crystal	space group	functional	calculated bandgap [eV]
TaP4S5Cl5	P-1	r2SCAN+rVV10	2.19